Computed values

O vacancy with 2 added H atoms near the amorphous ZrO2/amorphous Al2O3 interface, 0.1 angstroms inside the Al2O3 (amorphous) from interface 1 by r2SCAN (remark: one site in one model; includes a wider rearrangement of the stack; a lower structure may be missing; not checked against measurements) → −ΔE for the capture of 2 free H atoms, with q = +2 before and after capture 4.61 eV
N vacancy with added 2 H near the interface of pseudomorphic Al0.25Ga0.75N on GaN(0001), 1.0 Å into the Al0.25Ga0.75N from interface 1, the Ga face, (0001), of GaN against Al0.25Ga0.75N by HSE06 (remark: one site in one model; not checked against measurements) → −ΔE for the capture of 2 free H atoms, with q = +3 before and after capture 5.14 eV, −ΔE for the capture of 2 free H atoms, with q = +2 before and after capture 3.36 eV, −ΔE for the capture of 2 free H atoms, with q = +1 before and after capture 4.06 eV, −ΔE for the capture of 2 free H atoms, with q = 0 before and after capture 3.80 eV, −ΔE for the capture of 2 free H atoms, with q = -1 before and after capture 3.80 eV, E_bind (positive = bound) referenced to 2 H atoms in vacuum, E_F = E_V of GaN 5.14 eV
O vacancy with 2 added H atoms near the amorphous HfO2/amorphous SiO2 interface, 2.0 angstroms inside the HfO2 (amorphous) from interface 1 by r2SCAN (remark: one site in one model; a nearby site is lower; a lower state of another sort isn't counted; not checked against measurements) → −ΔE for the capture of 2 free H atoms, with q = +1 before and after capture 4.26 eV
an O vacancy with added 2 H near the interface of orthorhombic Hf0.5Zr0.5O2(100) on amorphous SiO2, 0.7 Å into the orthorhombic Hf0.5Zr0.5O2 from interface 1 by r2SCAN (remark: one site in one model; a lower state of another sort isn't counted; not checked against measurements) → −ΔE for the capture of 2 free H atoms, with q = +2 before and after capture 5.32 eV, binding energy (positive if bound) relative to 2 free H atoms (Fermi level at mid-gap of orthorhombic Hf0.5Zr0.5O2) 5.32 eV
Zn vacancy with added 2 H near the interface of amorphous Al2O3 on ZnO(11-20), located in ZnO, interface 1 at a distance of 2.3 Å by HSE06 (remark: one site in one model; the defect moves or rebonds away from this site; not checked against measurements) → −ΔE for the capture of 2 free H atoms, with q = +2 before and after capture 9.95 eV, E_bind (positive = bound) referenced to 2 H atoms in vacuum, E_F = E_V of ZnO 9.95 eV
O vacancy with added 2 H near the interface of amorphous Al2O3 on SnO(001), located in SnO, interface 1 at a distance of 2.7 Å by HSE06+D3(BJ) (remark: one site in one model; includes a wider rearrangement of the stack; the passivant doesn't stay bonded at the defect; not checked against measurements) → −ΔE for the capture of 2 free H atoms, with q = +1 before and after capture 4.53 eV
V_N–2H complex near the interface of Si3N4 on the polar GaN faces, d = 1.4 Å into GaN, interface 1: Ga-polar GaN(0001)/Si3N4 by HSE06 (remark: one site in one model; a lower state of another sort isn't counted; not checked against measurements) → −ΔE for the capture of 2 free H atoms, with q = -1 before and after capture 3.60 eV
Si vacancy with added 2 H near the interface of Si4O5N2 on Si(001), 1.0 Å from interface 1 on the Si side by HSE06 (remark: one site in one model; a nearby site is lower; a lower state of another sort isn't counted; not checked against measurements) → −ΔE for the capture of 2 free H atoms, with q = -1 before and after capture 5.95 eV, −ΔE for the capture of 2 free H atoms, with q = -2 before and after capture 5.87 eV
complex of one nitrogen vacancy and 2 hydrogen atoms near the interface of Al2SiO5 on GaN(0001), d = 1.5 Å into GaN, interface 1: Ga-polar GaN(0001)/Al2SiO5 by r2SCAN (remark: one site in one model; its depth differs with its charge; not checked against measurements) → −ΔE for the capture of 2 free H atoms, with q = 0 before and after capture 4.81 eV, −ΔE for the capture of 2 free H atoms, with q = -1 before and after capture 4.29 eV
complex of one oxygen vacancy and 2 hydrogen atoms near the interface of Al2O3 on Al0.25Ga0.75N(0001), 0.8 Å into amorphous Al2O3 from interface 1 (Ga face, (0001), of Al0.25Ga0.75N) by HISS (remark: one site in one model; a nearby site is lower; a lower state of another sort isn't counted; a lower structure may be missing; the passivant doesn't stay bonded at the defect; includes a wider rearrangement of the stack; its depth differs with its charge; not checked against measurements) → E_bind (positive = bound) referenced to 2 H atoms in vacuum, E_F = E_V of Al0.25Ga0.75N 9.18 eV